At the level of a mean-field microkinetic model on RPBE//rev-vdW-DF2 (worse than guessing on published processes), thermal ALD of TiSi₂ from Ti(CH₃)Cl₃ first, then SiHCl₃, then H₂, on an Si-terminated C49-TiSi₂(021) surface with a < c < b (doses: 10 Pa for 2 s then 100 Pa for 10 s then 100 Pa for 10 s, with 5 s purges) (remark: this model missed its lab check; the model has no sink for the precursor's carbon, so any that stays limits growth; some by-products' volatility is assumed; saturation is unsure, as dense layers rebuild the surface; no growth of TiSi2; that may be false, as this functional puts deposition too far uphill) shows a net Si atom uptake per ALD cycle at 400 °C of 0.00 atoms/nm² and a net Ti atom uptake per ALD cycle at 400 °C of 0.00 atoms/nm².